First-principles data

formula & space group & system & method & remark & electron affinity [eV] & experiment \\
\hline
rhombohedral Al1 Ga1 Hg1 O4 (11-20) surface & R3m & d_slab = 4.7 Å & LDA & - & 5.15 & - \\
GeSi2 & C2/m & (001) surface, 22.5 Å film, hydrogen-capped & HSE06@PBE & - & 3.52 & - \\
C1 Cs1 N1 S1 & - & film with its surfaces parallel to the (100) planes, ca. 8 Å thick, outermost sulfur exchanged for tellurium & HSE06@PBE & - & 1.35 & - \\
HfTiO4 & C2/m & (100) surface, 15.1 Å film & rSCAN & - & 3.73 & - \\
tetragonal Hf1 O2 (100) surface & P4₂/nmc & d_slab = 7.2 Å & PBE+rVV10L & - & 2.22 & Hf1 O2 (phase not stated): electron affinity 2.7 eV \\
rhombohedral ordered GaAs₀.₄Sb₀.₆ (11-20) surface & R3m & d_slab = 6.3 Å & PBE & - & 4.54 & - \\
monoclinic ordered GeS₀.₅Te₀.₅ (010) surface & Cm & d_slab = 9.9 Å & HSE06@PBE & - & 3.95 & - \\
MoO3-II & P21/m & sheet, 2 layers & rev-vdW-DF2 & - & 6.99 & MoO3 (Pnma): electron affinity 6.4 eV \\
monoclinic Se3 Zr1 & P2₁/m & 2D sheet, 1-layer slab & PBE+D3(BJ) & - & 4.91 & - \\
orthorhombic In3 P1 Sb2 (010) surface & Imm2 & d_slab = 13.4 Å & PBEsol & - & 4.24 & - \\
Ga2NAs & R3m & (11-20) surface, 3.6 Å film & r2SCAN & - & 3.27 & - \\
monoclinic ordered Sb₂Se₀.₅Te₂.₅ (010) surface & C2/m & d_slab = 4.2 Å & PBE+D3(BJ) & - & 3.36 & - \\
alpha-quartz SiO2 & P3121 & (0001) surface, 5.4 Å film & PBE+D3 & - & 4.89 & SiO2 (phase not stated): electron affinity 0.9 eV \\
GeC & P63/mmc & sheet, 2 layers & LDA & - & 3.86 & - \\
tetragonal ordered Cd₀.₅Zn₀.₅Te (110) surface & I-42d & d_slab = 11.1 Å & PW91 & - & 3.71 & - \\
2H-WTe2 & P63/mmc & sheet, 2 layers & PBE & - & 3.59 & - \\
4H-Ge & P63/mmc & (0001) surface, 20.0 Å film, hydrogen-capped & r2SCAN & - & 4.13 & - \\
β-PbO & - & 2D sheet, layer count 2 & HSEsol & - & 2.15 & - \\
zincblende AlP (110) surface & F-43m & d_slab = 3.9 Å & PBE & - & 3.60 & - \\
monoclinic Pt1 S2 Se2 Sn1 & P2/m & 2D sheet, layer count 2 & LDA & - & 4.98 & - \\
Al3 B1 N4 & - & 2D sheet & TPSS & - & 2.22 & - \\
monoclinic ordered Sc₀.₅In₀.₂₅Al₀.₂₅N (010) surface & C2/m & d_slab = 6.4 Å & PBE & - & 3.45 & - \\
rhombohedral Ge1 N2 Zn1 (11-20) surface & R3m & d_slab = 8.1 Å & LDA+U & - & 5.50 & - \\
Ga5 In1 S1 Se3 Te2 & - & 2D sheet & HSE06@PBE & doubtful & 3.46 & - \\
hexagonal Gd₂O₃ (0001) surface & - & d_slab = 11.7 Å & PBEsol & - & 2.86 & Gd2O3 (Ia-3): electron affinity 2.5 eV \\
SnGeO4 & P21/c & (010) surface, 4.7 Å film & PBE & - & 6.18 & - \\
In2TaNbP4Br4 & - & sheet & PBE & doubtful & 5.43 & - \\
rhombohedral Al1 Sb2 Sc1 (11-20) surface & R3m & d_slab = 4.5 Å & SCAN & doubtful: the cells may differ in a second way, such as a distortion that only some of them made, so their differences needn't come from the stated change & 3.95 & - \\
zincblende GaN (110) surface & - & d_slab = 9.7 Å & WC & - & 4.34 & GaN (wurtzite, P63mc): electron affinity 4.1 eV (298 K) \\
wurtzite BN (11-20) surface & - & d_slab = 7.6 Å & LDA & - & 3.07 & BN (cubic, F-43m): electron affinity -0.3 eV \\
GeS2 & P3221 & (0001) surface, 9.2 Å film & HSE06 & - & 4.96 & - \\
CsCaBr3 & P63/mmc & (10-10) surface, 13.4 Å film & PBEsol & - & 1.86 & - \\